interstitial F atom at the 3C-SiC(111)/tetragonal WSi2(110) coincidence interface with Si termination on the SiC side, 1 solute per 0.71 nm², 4:9 surface unit cell match, twist angle 0.2°, SiC strain -1.7% and -2.5% | DFT (PBEsol) (remark: the same calculation in r2SCAN missed its lab check; an idealized interface, with no sites tried inside the SiC; includes a transfer of charge that parted faces wouldn't have) | Δ(2γ_int) per solute atom in the Rice-Wang model, solute on the SiC fracture surface (negative = embrittling): -3.79 eV
H incorporated interstitially at the interface of a commensurate heterostructure of tetragonal MoSi2(110) and Ta-terminated WC-type TaN(0001), 1 solute per 0.71 nm², 4:9 surface unit cell match, twist angle 0.1°, TaN strain 2.8% and 2.5% | DFT (PBEsol) (remark: the same calculation in r2SCAN missed its lab check; an idealized interface, with no sites tried inside the TaN; the conductor would break within itself first) | Δ(2γ_int) per solute atom in the Rice-Wang model, solute on the MoSi2 fracture surface (negative = embrittling): -0.36 eV